Formula; Symmetry; System; Functional; Sc solution enthalpy [eV]; Sc solution enthalpy at saturation [eV]; Sc solute misfit volume ΔV [Å³]
HfNbC; Pmn21; dilute Sc solute; r²SCAN; -0.05; 0.01; 0.4
FeCo10B3; Fm-3m, no. 225; dilute Sc impurity; r²SCAN; -1.49; 0.17; 5.4
YZrN2; R-3m, no. 166; dilute Sc impurity; r²SCAN; -3.02; 0.11; -1.0
HfZrC2; P4/mmm, no. 123; dilute Sc impurity; r²SCAN; -1.09; 0.10; 0.4